{"formula": "orthorhombic Al1 Mo1", "sg": "Cmmm", "xc": "HSE06", "theoretical electronic band gap [eV]": 0.00}
{"formula": "monoclinic Se1 Te1 Zr1", "sg": "C2/m", "xc": "optB88-vdW", "electronic density of states near the Fermi level (within about 0.2 eV) [states/eV per atom]": 0.144}
{"formula": "triclinic Li1 Mg1 Sc4", "sg": "P1̄", "xc": "mBEEF", "remark": "doubtful: the cells may differ in a second way, such as a distortion that only some of them made, so their differences needn't come from the stated change", "electronic density of states near the Fermi level (within about 0.4 eV) [states/eV per atom]": 1.114}
{"formula": "trigonal Cd5 Se4 Te2 Zn1", "sg": "P3m1", "xc": "HSE06", "theoretical electronic band gap [eV]": 0.85}
{"formula": "monoclinic Bi2 Se1 Te2", "sg": "C2/m", "xc": "HSE06+D3(BJ)", "V/N [A^3/atom]": 30.6}
{"formula": "rhombohedral Ag2 Si1", "sg": "R3̄m", "xc": "PBEsol", "in-plane ρ0 × λ (⊥ c) [10⁻¹⁶ Ω m²]": 12.99, "ρλ product along [001] [10⁻¹⁶ Ω m²]": 20.40, "ν (Hill average)": 0.365, "vL (polycrystal) [km s⁻¹]": 4.340, "transverse sound velocity vt of the polycrystalline aggregate [km s⁻¹]": 2.002, "θD from elastic constants [K]": 262.4}
{"formula": "tetragonal Bi2 Mg1 O6", "sg": "P4₂/mnm", "case": "uniaxially strained by +1% along [001]", "xc": "PBEsol", "total energy per atom referenced to zero strain [meV per atom]": 0.809, "uniaxial stress (tension positive) [GPa]": 2.014}
{"formula": "tetragonal ordered Hf₀.₅Zr₀.₅AgCuAl", "sg": "P4̄m2", "case": "fixed HfZrPd₂Cu₂Al₂ cell", "xc": "PBEsol", "300 K lattice-scattering resistivity in the basal plane [μΩ·cm]": 22.12, "phonon-limited resistivity along the c axis at 300 K [μΩ·cm]": 22.69, "electron-phonon coupling constant λ": 0.463, "300 K electron mean free path [nm]": 5.757}
{"formula": "triclinic ordered MoSe₁.₂₅S₀.₂₅Te₀.₅", "sg": "P1", "xc": "LDA", "conduction-band effective mass [m_0]": 0.62}
{"formula": "rhombohedral ordered Hg₀.₈Zn₀.₂S₀.₆Se₀.₄", "sg": "R3m", "xc": "HSEsol", "remark": "doubtful: the gap is so narrow that the bands may be inverted", "direction-averaged hole mass mh (harmonic mean) [m_0]": 0.108}
{"formula": "HfTiSe4", "sg": "P2/m", "case": "+1% biaxial strain in the (100) plane", "xc": "r2SCAN+D3(BJ)", "softest optical mode frequency at q = 0 (negative if unstable) [cm⁻¹]": -42.13}
{"formula": "orthorhombic Al2 Ga1 P3", "sg": "Imm2", "case": "+2% isotropic strain within the (001) plane", "xc": "r2SCAN", "V/N [A^3/atom]": 20.8}
{"formula": "tetragonal Cs2 I4 S1", "sg": "I4/mmm", "xc": "PBEsol", "G_Hill [GPa]": 4.53, "E_Hill [GPa]": 11.37, "elastic constant C11 [GPa]": 11.56, "elastic constant C12 [GPa]": 4.36, "elastic constant C13 [GPa]": 6.19}
{"formula": "monoclinic Br1 Ga1 I2", "sg": "Cm", "xc": "HSE06+D3", "theoretical electronic band gap [eV]": 2.75}
{"formula": "Na3Ag2AuCl6", "sg": "C2/m", "xc": "BEEF-vdW", "remark": "doubtful", "direction-averaged hole mass mh (harmonic mean) [m_0]": 2.554}
{"formula": "tetragonal Ca1 F4 Hg1", "sg": "P4/mmm", "case": "superlattice, 1/1 stacking", "xc": "r2SCAN", "density ρ [g/cm³]": 6.276, "⟨dNN⟩ [Å]": 2.373, "lattice parameter a [Å]": 3.894, "c [Å]": 5.525, "average distance d_avg from Ca to the 8 nearest atoms [Å]": 2.366, "average distance d_avg from Hg to the 8 nearest atoms [Å]": 2.409}